Computed values

NiV2F12 [P-1] / r²SCAN+U+rVV10 / ΔE_hull 0.0 meV atom⁻¹ / theoretical density 3.63 g/cc
Au2ZnAl2 [Pmmn] / DFT-r2SCAN / 5d orbital population per Au atom (occupied states) 9.6 / centroid of the occupied Au 5d PDOS (EF = 0) -5.82 eV / 3d orbital population per Zn atom (occupied states) 10 / centroid of the occupied Zn 3d PDOS (EF = 0) -7.77 eV / 3p orbital population per Al atom (occupied states) 2.5 / centroid of the occupied Al 3p PDOS (EF = 0) -3.96 eV